Computed values

A15 Zr3Au in Pm-3n, (111) surface | DFT (r2SCAN) | workfunction 3.41 eV